Computed values

ZrSiO4 in I41/amd, F on O's site next to N on O's site, in its lowest form at each charge
functional: hybrid DFT (HSE06)
remark: not checked against measurements
relaxation volume ΔV_rel of the 0 charge state: 3.3 Å^3
rate of change of formation energy with (001) in-plane biaxial tensile strain at charge 0: -51 meV/%
minimum ∂E_form/∂ε over orientations, uniaxial tension along [100] with lateral relaxation, charge state 0: -49 meV/%
dE_f/dε for uniaxial stress ∥ [100] (ε > 0 in tension, q = 0, max. over orientations): 0 meV/%

rutile GeO2, N_O-N_O, ground-state configuration in each charge state
functional: DD-r2SCAN
remark: not checked against measurements
relaxation volume ΔV_rel of the 0 charge state: 4.3 Å^3

monoclinic HfO2 in #14, Si_Hf-Sn_Hf, ground-state configuration in each charge state
functional: hybrid DFT (HSE06)
remark: not checked against measurements
relaxation volume in charge state +1 with the Fermi level at the valence band maximum: 3.8 Å^3
relaxation volume in charge state +1 with the Fermi level at the conduction band minimum: 3.8 Å^3

cubic Ta in #229, Ar–vacancy complex, Ar adjacent to 9 Ta
functional: DFT (r2SCAN)
remark: rough, from a coarse k-mesh
defect relaxation volume: 4.8 Å^3

ordered Hf0.5Zr0.5O2 in #7, La_Hf-Y_Hf, ordered alloy, lowest-energy configuration for each charge state
functional: DD-r2SCAN
remark: the pair may not be bound; not checked against measurements
relaxation volume in charge state -2 with the Fermi level at the valence band maximum: 23.1 Å^3
relaxation volume in charge state -2 with the Fermi level at the conduction band minimum: 18.8 Å^3
dE_f/dε_∥ ((001) biaxial strain, tension positive, charge state -2, E_F = E_VBM): -404 meV/%
strain derivative of the defect formation energy under uniaxial tension along [100], charge state -2, Fermi level at the VBM: -67 meV/%

hexagonal TaN in #189, helium trapped by the tantalum vacancy, lowest-energy Ta site, He coordinated by 6 N and 2 Ta
functional: DFT (r2SCAN)
remark: rough, from a coarse k-mesh
defect relaxation volume: -1.1 Å^3

hexagonal TaSi2 in #180, carbon trapped by the silicon vacancy, C with 5 Si and 5 Ta neighbors
functional: DFT (r2SCAN)
remark: rough, from a coarse k-mesh
defect relaxation volume: -6.6 Å^3

RuSi in Pm-3m, I migration by the interstitial mechanism, at rest I takes a site of Si and pushes that atom out, at the highest saddle for diffusion in three dimensions, I next to 6 Si and 6 Ru, host Si displaced off the lattice sites
functional: DFT (r2SCAN)
remark: rough, from a coarse k-mesh
defect relaxation volume: 41.1 Å^3

GaSb, Ga_Sb-v_Sb, ground-state configuration in each charge state
functional: DFT (r2SCAN)
remark: not checked against measurements
relaxation volume ΔV_rel of the 0 charge state: -24.3 Å^3
minimum dE_f/dε over defect orientations for biaxial tensile strain in the (001) plane, charge state 0: 51 meV/%
biaxial strain coefficient of the defect formation energy ((001) plane, tensile positive), highest value over all orientations, charge state 0: 128 meV/%
minimum ∂E_form/∂ε over orientations, uniaxial tension along [110] with lateral relaxation, charge state 0: -7 meV/%
dE_f/dε for uniaxial stress ∥ [110] (ε > 0 in tension, q = 0, max. over orientations): 131 meV/%

α-quartz SiO2, Mg_Si-S_O, ground-state configuration in each charge state
functional: hybrid DFT (HSE06)
remark: not checked against measurements
relaxation volume in charge state -2 with the Fermi level at the valence band maximum: 37.3 Å^3
relaxation volume in charge state -2 with the Fermi level at the conduction band minimum: 3.7 Å^3
dE_f/dε_∥ ((001) biaxial strain, tension positive, charge state -2, E_F = E_VBM): -158 meV/%
dE_f/dε for uniaxial stress ∥ [100] (ε > 0 in tension, q = -2, E_F = E_VBM, min. over orientations): -113 meV/%
maximum strain derivative of the defect formation energy over orientations, uniaxial tension along [100], charge state -2, Fermi level at the VBM: -27 meV/%

diamond cubic Si in Fd-3m, Sb on Si's site next to interstitial N, in its lowest form at each charge
functional: hybrid DFT (HSE06)
relaxation volume in charge state +1 with the Fermi level at the valence band maximum: 17.0 Å^3
relaxation volume in charge state +1 with the Fermi level at the conduction band minimum: 14.2 Å^3
(dE_f/dε_∥)_min over orientations, (001) biaxial strain, tension positive, q = +1, E_F = E_VBM: -213 meV/%
max. slope of formation energy vs. (001) biaxial tensile strain across orientational variants of the defect, q = +1, E_F = VBM: 33 meV/%
dE_f/dε for uniaxial stress ∥ [110] (ε > 0 in tension, q = +1, E_F = E_VBM, min. over orientations): -105 meV/%
maximum strain derivative of the defect formation energy over orientations, uniaxial tension along [110], charge state +1, Fermi level at the VBM: 75 meV/%

C in Fd-3m, Mg on C's site next to interstitial H, in its lowest form at each charge
functional: DD-r2SCAN
relaxation volume ΔV_rel of the 0 charge state: 12.8 Å^3
minimum dE_f/dε over defect orientations for biaxial tensile strain in the (001) plane, charge state 0: -709 meV/%
biaxial strain coefficient of the defect formation energy ((001) plane, tensile positive), highest value over all orientations, charge state 0: -632 meV/%
minimum ∂E_form/∂ε over orientations, uniaxial tension along [110] with lateral relaxation, charge state 0: -405 meV/%
dE_f/dε for uniaxial stress ∥ [110] (ε > 0 in tension, q = 0, max. over orientations): -255 meV/%